HISS run on orthorhombic UScS3 (Cmcm), substitutional cadmium impurity at the scandium site, 1-in-6 replacement finished: net spin moment of the cell = 16.5 μB, largest spin moment on one atom = 2.509 μB
r²SCAN+SOC run on TiPt8 (I4/mmm) finished: theoretical band gap = 0.00 eV
r²SCAN+rVV10 run on Ti2CrZn (P4/mmm), (110) surface, 8.7 Å film finished: work function = 4.59 eV
r²SCAN run on tetragonal YScSe2 (P4/mmm), neutral yttrium self-interstitial, 32-site supercell (remark: doubtful: a label or description may not fit the structure that was computed) finished: density of states within about 0.4 eV of the Fermi level = 0.496 states/eV per atom
rev-vdW-DF2 run on monoclinic Ba2Bi3SbO8 (Cm) finished: mean distance from Bi to its 4 nearest neighbours = 2.216 Å, mean distance from Sb to its 4 nearest neighbours = 2.134 Å
HSE06 run on Hf2Ti3CN4 (I4mm), (110) surface, 6.5 Å film finished: work function = 2.53 eV
HSE06 run on AuAgCuIn (P3m1), (11-20) surface, 8.9 Å film (remark: doubtful: it includes the strain energy of another functional's geometry) finished: surface energy = 0.61 J/m²
PET-MAD-S 1.6 (machine-learned potential) run on tetragonal KHBr2 (I4/mcm) finished: formation energy = -1.24 eV per atom
OFR2 run on Ta2CrC3 (P-3m1), neutral Cr-on-Ta antisite (site 1 of 3), 48-atom cell finished: density of states within about 0.4 eV of the Fermi level = 0.382 states/eV per atom, spin polarisation near the Fermi level = 24.54 %, net spin moment of the cell = 20.13 μB, largest spin moment on one atom = 2.368 μB
HSE06+D3 run on monoclinic Ge2PtSe2Te2 (C2/m), 2D sheet, layer count 1 finished: theoretical smallest direct gap = 1.645 eV
GAM run on rhombohedral ordered InTe0.5Se0.5(11-20) surface (R-3m), 6.4 Å slab finished: surface energy = 0.17 J/m²
HSE06+D3(BJ) run on trigonal ordered Zr0.75Ti0.25Se0.25Te1.75 (P3m1), neutral titanium-on-tellurium antisite defect (site 6 of 7), 36-atom supercell, referenced to the pure elements (remark: doubtful: it includes the strain energy of another functional's geometry) finished: formation energy = 4.65 eV
rVV10 run on HfSTe (P2/m) finished: volume = 27.2 Å³ per atom
r²SCAN run on Ag3AsSe4 (Pmn21) finished: volume = 25.3 Å³ per atom
r²SCAN run on monoclinic ordered In0.25Ga0.75Te0.5Se0.5 (Cm), 2D sheet, N = 2 layers finished: theoretical smallest direct gap = 0.903 eV
r²SCAN+rVV10 run on Ba3Fe2SnO9 (P4/mmm), Al substituting for Fe, 1 in 4 (remark: doubtful: it includes the strain energy of another functional's geometry) finished: substitution energy = -2.96 eV